First-principles data

BaSnF6 (R-3), lanthanum dopant on a barium site (LaBa), at the chemical potential limit most favorable to the defect; r²SCAN with HSE06 band edges; formation energy ΔEf with the Fermi level at the center of the bandgap: -0.61 eV
V2O5 (Pnma), niobium dopant on a vanadium site (Nb_V), Wyckoff 4c, x = 0.37, y = 0.25, z = 0.02, at equilibrium with the competing phases the host would decompose into; r²SCAN+rVV10 with HSE06 band edges; formation energy ΔEf with the Fermi level at the center of the bandgap: 0.87 eV
Ca3SiO (Imma), nitrogen dopant on an oxygen site (NO), at the chemical potential limit most favorable to the defect; r²SCAN with HSE06 band edges (remark: Its formation energy is below zero at every Fermi level, so either the crystal takes up this defect in bulk, or a competing phase that would limit it isn't listed); formation energy ΔEf with the Fermi level at the center of the bandgap: -0.43 eV
NaRhZrO4 (Imma), aluminum dopant on a zirconium site (AlZr), at the chemical potential limit most favorable to the defect; r²SCAN with HSE06 band edges (remark: further charges may be stable); formation energy ΔEf with the Fermi level at the center of the bandgap: -0.38 eV
MgCdO2 (R3m), O vacancy, site 3a at 0 0 0.89, in the growth that favours it most; r²SCAN with HSE06 band edges (remark: further charges may be stable); formation energy ΔEf with the Fermi level at the center of the bandgap: 0.11 eV
Sc11Nb3O24 (P1), W on Nb's site, site 1a at 0.61 0.08 0.78, in the growth that favours it most; r²SCAN with HSE06 band edges (remark: further charges may be stable); formation energy ΔEf with the Fermi level at the center of the bandgap: -1.05 eV
Mg2HgZnS4 (I-42m), manganese dopant on a magnesium site (MnMg), at the chemical potential limit most favorable to the defect; r²SCAN with HSE06 band edges; formation energy ΔEf with the Fermi level at the center of the bandgap: 0.02 eV
Bi3InO6 (R-3), indium antisite on the bismuth site (InBi), at the chemical potential limit most favorable to the defect; r²SCAN with HSE06 band edges (remark: further charges may be stable); formation energy ΔEf with the Fermi level at the center of the bandgap: 0.50 eV
Cd3SiO5 (P4/nmm), arsenic dopant on a silicon site (AsSi), at the chemical potential limit most favorable to the defect; r²SCAN with HSE06 band edges; formation energy ΔEf with the Fermi level at the center of the bandgap: -0.87 eV
SrGa2O4 (P21/c), gallium interstitial (Ga_i), at the chemical potential limit most favorable to the defect; r²SCAN with HSE06 band edges (remark: further charges may be stable); formation energy ΔEf with the Fermi level at the center of the bandgap: 0.19 eV
CuHg2AlS4 (I-4), manganese dopant on a copper site (MnCu), at the chemical potential limit most favorable to the defect; r²SCAN with HSE06 band edges (remark: further charges may be stable); formation energy ΔEf with the Fermi level at the center of the bandgap: -0.10 eV
Na2BeSiO4 (P21/c), silicon antisite on the beryllium site (SiBe), at the chemical potential limit most favorable to the defect; r²SCAN with HSE06 band edges (remark: further charges may be stable); formation energy ΔEf with the Fermi level at the center of the bandgap: 0.60 eV
dolomite-type BaTi(BO3)2, niobium dopant on a titanium site (NbTi), at the chemical potential limit most favorable to the defect; r²SCAN with HSE06 band edges (remark: further charges may be stable; The perfect crystal gains by a distortion that a defect or a carrier set off in another calculation, so it is probably unstable at 0 K, and these numbers are for the undistorted form); formation energy ΔEf with the Fermi level at the center of the bandgap: -1.11 eV
AgAlGe2O6 (C2/c), Al on Ge's site, in equilibrium with the phases into which the crystal would decompose; r²SCAN with HSE06 band edges (remark: further charges may be stable); formation energy ΔEf with the Fermi level at the center of the bandgap: 0.43 eV
Ba4MgSi2N6 (Fddd), Nd on Ba's site, site 16g at 0.12 0.12 0.29, in the growth that favours it most; r²SCAN with HSE06 band edges (remark: further charges may be stable); formation energy ΔEf with the Fermi level at the center of the bandgap: 0.04 eV
ilmenite-type ZnSnO3 (R-3), zinc interstitial (Zn_i), at the chemical potential limit most favorable to the defect; r²SCAN with HSE06 band edges (remark: further charges may be stable); formation energy ΔEf with the Fermi level at the center of the bandgap: -0.96 eV
MgBeSe2 (I-42d), manganese dopant on a magnesium site (MnMg), at the chemical potential limit most favorable to the defect; r²SCAN with HSE06 band edges; formation energy ΔEf with the Fermi level at the center of the bandgap: 0.01 eV
Pb4Zr3TiO12 (P1), lead antisite on the zirconium site (PbZr), Wyckoff position 1a at (0.64, 0.69, 0.88), chemical potentials most favourable to the defect; r²SCAN with HSE06 band edges; formation energy ΔEf with the Fermi level at the center of the bandgap: 0.77 eV
Sr2Hf3O8 (C2/m), strontium antisite on the hafnium site (SrHf), Wyckoff position 4h (0, 0.26, 0.5), at the chemical potential limit most favourable to the defect; r²SCAN with HSE06 band edges; formation energy ΔEf with the Fermi level at the center of the bandgap: 1.18 eV
Ba(PF6)F (P-1), oxygen dopant on a fluorine site (OF), 2i site, fractional coordinates 0.4, 0.69, 0.25, growth regime where this defect forms most readily; r²SCAN with HSE06 band edges; formation energy ΔEf with the Fermi level at the center of the bandgap: 0.88 eV
Sr7GeN6 (Pbcn), oxygen dopant on a nitrogen site (ON), Wyckoff position 8d at (0.17, 0.09, 1.0), chemical potentials set by the host's decomposition phases; r²SCAN with HSE06 band edges (remark: further charges may be stable); formation energy ΔEf with the Fermi level at the center of the bandgap: 0.00 eV
LiBa2ReN4 (P21/m), oxygen dopant on a nitrogen site (ON), site 2e, (x, y, z) = (0.37, 0.25, 0.03), μ limit with the lowest defect E_form; r²SCAN with HSE06 band edges (remark: further charges may be stable); formation energy ΔEf with the Fermi level at the center of the bandgap: -0.17 eV
Hg2(AsO4)F (C2/c), chlorine dopant on an oxygen site (ClO), Wyckoff site 8f, x = 0.14, y = 0.3, z = 0.36, chemical potentials fixed by the decomposition phases; r²SCAN with HSE06 band edges; formation energy ΔEf with the Fermi level at the center of the bandgap: 0.89 eV
BaMgBiF (P4/nmm), magnesium antisite on the barium site (MgBa), at the chemical potential limit most favorable to the defect; r²SCAN+rVV10 with HSE06 band edges; formation energy ΔEf with the Fermi level at the center of the bandgap: 1.33 eV